First-principles data

r²SCAN+U gives Mn2GeO4 [Pnma] a ρ$_{calc}$ of 4.78 g/cm3 and an energy relative to competing phases of -23 meV per atom. Measurements on Mn2GeO4 (Pnma) find a density of 4.82 g/cm³ (α, olivine type, X-ray density).
DFT-PBE predicts that FeSc$_2$ [#140] has a formation energy per atom of -0.08 eV/atom.
DFT-r2SCAN predicts that OsFe$_2$ [#164] has a calculated band gap of 0.00 eV.
DFT-r2SCAN gives TlBCl$_4$ [#121] a total magnetic moment per atom of 0.00 μB/atom.
G0W0 with spin-orbit coupling gives RhBa$_2$H$_5$ [#107] a calculated band gap of 0.88 eV.
DFT-HSE06 gives AlTlRb$_2$F$_6$ [#216] a V/N of 17.9 Å³/atom.
DFT-HSE06 gives Zr$_2$InAgS$_6$ [#162] a calculated E$_g$ (direct) of 1.98 eV, a ρ$_{calc}$ of 4.29 g/cm3 and an energy relative to competing phases of 86 meV per atom.
DFT-r2SCAN gives TiAuGa [P-6m2] a V/N of 16.4 Å³/atom.
DFT-r2SCAN predicts that Mn3AlC [Pm-3m] has a ρ$_{calc}$ of 5.46 g/cm3, an energy relative to competing phases of -9 meV per atom, a cohesive energy of 4.36 eV/atom and a DOS at the Fermi level of 0.52 per eV per atom.
r²SCAN+U gives FeAgK$_2$F$_6$ [#225] a total magnetic moment per atom of 0.00 μB/atom.
DFT-r2SCAN gives MgGd$_2$Si$_2$ [#127] a formation energy per atom of -0.74 eV/atom.
r²SCAN+U gives Ca2VO4 [Cmce] a V/N of 11.9 Å³/atom.
a learned potential, which relaxed it where DFT didn't gives Ti$_2$ScKO$_6$ [#7] a volume after relaxation with a machine-learning potential only of 11.29 Å³/atom, a formation energy after relaxation with a machine-learned potential only of -3.213 eV/atom and an energy above the hull after geometry optimization with a machine-learning force field alone of 92 meV per atom.
r²SCAN+rVV10 gives Mn$_3$CoTlO$_8$ [#160] a V/N of 14.0 Å³/atom.
r²SCAN+U predicts that RuCoF$_6$ [#148] has a relative volume change on filling with lithium of 5.2 %, an average open-circuit voltage (OCV) for Li insertion of 3.51 V, an average Li binding energy at interstitial sites of 3.51 eV/atom, a lithium uptake in atoms per formula unit of 1 and an energy of the Li-filled structure relative to competing phases of 68 meV per atom.
DFT-r2SCAN gives Cs3CuCoO4 [Immm] a ρ$_{calc}$ of 4.27 g/cm3, an energy relative to competing phases of 42 meV per atom and a cohesive energy of 3.74 eV/atom.
DFT-r2SCAN predicts that GdBi(PO4)2 [I-4m2] has a rigidity modulus of 45 GPa and a Young's modulus E of 123 GPa.
DFT-PBE predicts that PbHgCa$_2$ [#225] has a formation energy per atom of -0.61 eV/atom.
r²SCAN+rVV10 predicts that TcBr4 [P2/m] has a largest local moment of 1.92 μB, a magnetization of 0.00 T, an unsigned degree of spin polarisation at E$_F$ of 0.0 % and an energy advantage of parallel spin alignment over the best alternative arrangement of -15.1 meV per magnetic atom.
DFT-PBE gives CsYZnSe3 [Cmcm] a ρ$_{calc}$ of 4.64 g/cm3, an energy relative to competing phases of -37 meV per atom and a cohesive energy of 3.75 eV/atom. Measurements on it find a density of 4.864 g/cm³ (orthorhombic, 153 K, calculated from lattice parameters, X-ray).
r²SCAN0 gives LuYCl6 [C2] a formation energy per atom of -2.66 eV/atom.
DFT-r2SCAN gives MnU$_2$Si$_3$ [#25] a formation energy per atom of -0.40 eV/atom.
r²SCAN+rVV10 predicts that PtK$_2$S$_2$ [#71] has a ρ$_{calc}$ of 4.74 g/cm3, an energy relative to competing phases of -129 meV per atom and a cohesive energy of 3.94 eV/atom.
DFT-r2SCAN gives MgLiH$_3$ [#161] a formation energy per atom of -0.34 eV/atom.